First-principles data

We ran DFT (PBEsol) on WIr₂Co in No. 123 and found that its volume is 13.4 Å^3/atom.